DFT results

- alpha-arsenic tritelluride: r2SCAN+rVV10 heat of formation -0.01 eV per atom; vs experimental value: formation enthalpy -9 kcal/mol (298 K)